First-principles data

1. transition state of the gas-phase protolysis Ti(N(CH3)2)3Cp + N2H4 → Ti(N(CH3)2)3(NH2NH) + CpH, singlet path: ωB97X-D3(BJ) imaginary-mode wavenumber (magnitude) 1473 cm^-1, total Hirshfeld charge of the reactant 1 fragment -0.21 e
2. gas-phase protonolysis TS for Ti(NH<sub>2</sub>)Cl<sub>3</sub> + NH<sub>3</sub> → Ti(NH<sub>2</sub>)<sub>2</sub>Cl<sub>2</sub> + HCl, singlet path: ωB97X-D3(BJ) imaginary-mode wavenumber (magnitude) 663 cm^-1, total Hirshfeld charge of the reactant 1 fragment -0.12 e
3. gas-phase protonolysis TS for B(CH<sub>3</sub>)<sub>2</sub>(NH<sub>2</sub>) + NH<sub>3</sub> → B(CH<sub>3</sub>)(NH<sub>2</sub>)<sub>2</sub> + CH<sub>4</sub>, singlet path: ωB97X-D3(BJ) imaginary-mode wavenumber (magnitude) 1542 cm^-1, length of the additional B-H bond between the two reactants 1.51 Å, Mayer bond order of the additional B–H bond between the two reactants 0.17, total Hirshfeld charge of the reactant 1 fragment -0.15 e
4. transition state for gas-phase ligand exchange between Mo(CH<sub>3</sub>)<sub>3</sub>F<sub>3</sub> and Al(CH<sub>3</sub>)<sub>3</sub> to give Mo(CH<sub>3</sub>)<sub>4</sub>F<sub>2</sub> and Al(CH<sub>3</sub>)<sub>2</sub>F, singlet path, step 2 of 2: ωB97X-D3(BJ) imaginary-mode wavenumber (magnitude) 80 cm^-1, total Hirshfeld charge of the reactant 1 fragment -0.14 e
5. gas-phase Ti(CH<sub>3</sub>CH(CH<sub>3</sub>)O)4/SiH<sub>4</sub> silylation transition state leading to Ti(CH<sub>3</sub>CH(CH<sub>3</sub>)O)3(SiH<sub>3</sub>) + CH<sub>3</sub>CH(CH<sub>3</sub>)OH, singlet path: ωB97X-D3(BJ) imaginary-mode wavenumber (magnitude) 1039 cm^-1, length of the additional Ti-H bond between the two reactants 2.13 Å, Mayer bond order of the additional Ti–H bond between the two reactants 0.13, total Hirshfeld charge of the reactant 1 fragment 0.19 e
6. transition state of the gas-phase protolysis TaH2(CH3O)Cp2 + CH3OH → TaH(CH3O)2Cp2 + H2, singlet path: ωB97X-D3(BJ) imaginary-mode wavenumber (magnitude) 1070 cm^-1, length of the additional Ta-H bond between the two reactants 2.01 Å, Mayer bond order of the additional Ta–H bond between the two reactants 0.23, total Hirshfeld charge of the reactant 1 fragment 0.03 e
7. first transition state for breaking the Zr-N bond of the cluster Zr(OH)<sub>3</sub>-NH<sub>2</sub> (modelling the oxidised surface of zirconium nitride) with H<sub>3</sub>PO<sub>4</sub> in water, 3 further explicit waters, etchant at 1 mol/L, a path on which the metal first binds the new group; at this point: Zr-O forms: B3LYP-D4/C-PCM abs(ν<sub>imag</sub>) 101 cm^-1, angle between the forming bond and the leaving-group bond 128 deg
8. the second transition state in the aqueous cleavage of the Al-O bond of AlF2(H2O)-OAl(OH)2(H2O) (a cluster model of Al2O3) by H3PO4, 3 further explicit waters, etchant at 1 mol/L, a path on which the metal first binds the new group; at this point: Al-O breaks: B3LYP-D4/C-PCM abs(ν<sub>imag</sub>) 67 cm^-1
9. transition state for the gas-phase addition reaction CrO<sub>2</sub>Cl<sub>2</sub> + BCl<sub>3</sub> → CrO(BCl<sub>2</sub>O)Cl<sub>3</sub>, singlet path, step 2 of 2: ωB97X-D3(BJ) imaginary-mode wavenumber (magnitude) 190 cm^-1, total Hirshfeld charge of the reactant 1 fragment 0.06 e
10. gas-phase protonolysis TS for GeH<sub>4</sub> + HN(CH<sub>3</sub>)<sub>2</sub> → GeH<sub>3</sub>N(CH<sub>3</sub>)<sub>2</sub> + H<sub>2</sub>, singlet path: ωB97X-D3(BJ) imaginary-mode wavenumber (magnitude) 1305 cm^-1, length of the additional Ge-H bond between the two reactants 2.11 Å, Mayer bond order of the additional Ge–H bond between the two reactants 0.13, total Hirshfeld charge of the reactant 1 fragment -0.17 e
11. transition state for the insertion reaction MoO<sub>2</sub>Br<sub>2</sub> + SiHCl → MoO<sub>2</sub>(SiHBrCl)Br in the gas phase, singlet path, step 2 of 2: ωB97X-D3(BJ) imaginary-mode wavenumber (magnitude) 27 cm^-1, total Hirshfeld charge of the reactant 1 fragment -0.10 e
12. the transition state of the gas-phase insertion NiCl2 + SiCl2 → Ni(SiCl3)Cl, singlet path: ωB97X-D3(BJ) (remark: spin-contaminated) imaginary-mode wavenumber (magnitude) 357 cm^-1, length of the additional Ni-Cl bond between the two reactants 2.32 Å, Mayer bond order of the additional Ni–Cl bond between the two reactants 0.53, total Hirshfeld charge of the reactant 1 fragment -0.04 e, magnitude of the summed atomic spin populations of the first reactant 0.09
13. the transition state of the gas-phase ligand exchange InCl3 + SiF4 → InCl2F + SiClF3, singlet path: ωB97X-D3(BJ) imaginary-mode wavenumber (magnitude) 63 cm^-1, total Hirshfeld charge of the reactant 1 fragment 0.18 e
14. transition state of the gas-phase ligand exchange V(N(CH3)2)4 + AlH3 → VH(N(CH3)2)3 + AlH2(N(CH3)2), doublet path, step 1 of 2: ωB97X-D3(BJ) imaginary-mode wavenumber (magnitude) 101 cm^-1, total Hirshfeld charge of the reactant 1 fragment 0.10 e, net spin population on the first reactant fragment 1.00
15. gas-phase abstraction TS connecting the reactants Nb(CH<sub>3</sub>)<sub>3</sub>Cl<sub>2</sub> + OH to the products Nb(CH<sub>2</sub>)(CH<sub>3</sub>)<sub>2</sub>Cl<sub>2</sub> + H<sub>2</sub>O, doublet path: ωB97X-D3(BJ) imaginary-mode wavenumber (magnitude) 831 cm^-1, total Hirshfeld charge of the reactant 1 fragment 0.07 e, net spin population on the first reactant fragment 0.35
16. the second transition state in the aqueous cleavage of the In-O bond of In(OH)2(H2O)-OGa(OH)2(H2O) (a cluster model of an oxide of In, Ga, Zn or Sn, such as IGZO or ITO) by HF2⁻, 3 further explicit waters, etchant at 1 mol/L, a path on which the metal first binds the new group; at this point: In-F forms: B3LYP-D4/C-PCM abs(ν<sub>imag</sub>) 96 cm^-1, In···F distance for the bond being formed 2.505 Å, angle between the forming bond and the leaving-group bond 83 deg
17. transition state of the gas-phase protolysis SiH2(N(CH3)2)(OH) + H2O → SiH(N(CH3)2)(OH)2 + H2, singlet path: ωB97X-D3(BJ) imaginary-mode wavenumber (magnitude) 1136 cm^-1, length of the additional Si-H bond between the two reactants 1.89 Å, Mayer bond order of the additional Si–H bond between the two reactants 0.15, total Hirshfeld charge of the reactant 1 fragment -0.10 e
18. gas-phase protonolysis TS for Ta(OH)<sub>2</sub>Cl<sub>3</sub> + H<sub>2</sub>O → Ta(OH)<sub>3</sub>Cl<sub>2</sub> + HCl, singlet path: ωB97X-D3(BJ) imaginary-mode wavenumber (magnitude) 342 cm^-1, total Hirshfeld charge of the reactant 1 fragment 0.03 e
19. gas-phase protonolysis TS for WBr4I + HI → WBr3I2 + HBr, on the doublet potential energy surface: ωB97X-D3(BJ) imaginary-mode wavenumber (magnitude) 562 cm^-1, total Hirshfeld charge of the reactant 1 fragment -0.04 e, net spin population on the first reactant fragment 0.97
20. oxidative addition (OA) saddle point of the gas-phase reaction IrH(PF<sub>3</sub>)<sub>3</sub> + NH<sub>3</sub> → IrH<sub>2</sub>(NH<sub>2</sub>)(PF<sub>3</sub>)<sub>3</sub>, singlet path: ωB97X-D3(BJ) imaginary-mode wavenumber (magnitude) 1380 cm^-1, total Hirshfeld charge of the reactant 1 fragment 0.04 e